First-principles data

Task: estimate the r²SCAN result for MgCo2Al [P4/mmm].
Answer: Im ε_inter at ħω = 0.5 eV 36, Im ε_inter at ħω = 0.75 eV 30, Im ε_inter at ħω = 1 eV 32, Im ε_inter at ħω = 1.25 eV 22, Im ε_inter at ħω = 1.5 eV 25 and Im ε_inter at ħω = 2 eV 23

Task: estimate the r²SCAN result for La3AgAu3 [Imm2].
Answer: Im ε_inter at ħω = 0.5 eV 67, Im ε_inter at ħω = 0.75 eV 71, Im ε_inter at ħω = 1 eV 41, Im ε_inter at ħω = 1.25 eV 27, Im ε_inter at ħω = 1.5 eV 19 and Im ε_inter at ħω = 2 eV 10